{"formula": "bare RuO2(110)", "case": "etch step CH3F(g) → CH3 (on 1 Ru) + F (on 1 Ru) (CH3F breaking its C-F bond), 1.18 nm² cell", "xc": "RPBE//r2SCAN+rVV10", "remark": "not checked against measurements; its electronic state is in doubt; r2SCAN+rVV10's magnetism here may be an artefact", "adsorption energy E_ads prior to reaction, with negative values for exothermic adsorption [eV]": -0.11, "reaction energy from the separated reactants to the product [eV]": -0.01}
{"formula": "transition state in the aqueous cleavage of the Ti-N bond of Ti(NH2)3-NHTi(NH2)3 (a cluster model of a nitrogen-rich nitride of Ti) by HCl", "case": "3 further explicit waters, etchant at 1 mol/L, its parts already together, direct path with no adduct; at this point: Ti-N breaks", "xc": "ωB97M-V/SMD//B3LYP-D4", "Ti–N(leaving group) Wiberg bond index": 0.05, "IAO net charge q(Ti) of the central atom [e]": 1.38, "IAO partial charge of the leaving nitrogen atom [e]": -1.03}
{"formula": "wurtzite Al0.67Sc0.33N(0001) thin-film capacitor with its top and bottom Al(111) electrodes shorted together", "case": "8 cation planes thick, ordered alloy with zigzag chains of the rarer cation, fcc Al strained to fit the film, abrupt single-domain model, polarized from bottom to top, with one N vacancy in the layer of cation plane 2 from the bottom, one per 55 Å², neutral cell, planes counted from the interface that the polarization points away from", "xc": "r2SCAN+rVV10", "remark": "not checked against measurements; an electrode reconstructed", "out-of-plane polar offset Δz(cation–anion) at cation plane 1 [Å]": 0.39, "out-of-plane polar offset Δz(cation–anion) at cation plane 2 [Å]": 0.48, "out-of-plane polar offset Δz(cation–anion) at cation plane 3 [Å]": 0.53, "out-of-plane polar offset Δz(cation–anion) at cation plane 4 [Å]": 0.52, "out-of-plane polar offset Δz(cation–anion) at cation plane 5 [Å]": 0.52, "out-of-plane polar offset Δz(cation–anion) at cation plane 6 [Å]": 0.51}
{"formula": "diamond cubic silicon", "sg": "Fd-3m", "case": "Ge_Si-Au_Si associate, M_tot = 2 μ_B at q = +1, M_tot = 3 μ_B at q = 0", "xc": "DD-r2SCAN", "remark": "the spin is unsure; such values missed their lab check", "vertical emission energy for radiative electron capture at charge state +1 [eV]": 0.84, "vertical optical ionization energy, electron to the conduction band, initial charge state 0 [eV]": 1.01, "vertical emission energy for radiative capture of a hole by the defect in charge state 0 [eV]": 0.14, "Franck-Condon photoionization energy for hole release from charge +1 [eV]": 0.31}